First-principles data

Q: What does HSE12 give for the CaLaPTe (11-20) surface (space group R3m) (19.5 Å thick film)?
A: The calculated band gap is 1.49 eV.

Task: estimate the HSE06 result for Y7Ni2TeSe (space group Imm2).
Answer: calculated band gap 0.00 eV

Q: What does HSE06 give for Mg2CdZn2Te5 (space group I-4m2)?
A: The calculated band gap is 2.24 eV.

Task: estimate the HSEsol result for the GaAl2AsSb2 (010) surface (space group Cm) (4.2 Å thick film).
Answer: calculated band gap 2.08 eV